Calculated properties

V2Ir3Al [P4/mmm, tetragonal] by r²SCAN → cell volume per atom 13.6 A^3/atom
Fe3Ir [Pmmn, orthorhombic], (100) face, d_slab = 4.0 Å by HSE06 (remark: doubtful: it includes the strain energy of another functional's geometry) → E_surf 1.05 J/m²
La4CoSb2 [Cmmm, orthorhombic] by BEEF-vdW → N(E) within ~0.4 eV of E_F 0.792 states/eV per atom
Fe2TlSnO6 [R3, rhombohedral], Ru(Fe) defect (site 2 of 2), 1 out of 8 by mBEEF (remark: doubtful) → N(E) within ~0.4 eV of E_F 0.371 states/eV per atom, degree of spin polarisation around E_F -6.91 %, total magnetization of the cell 4.467 Bohr magnetons, largest local spin magnetic moment μ_spin 3.971 Bohr magnetons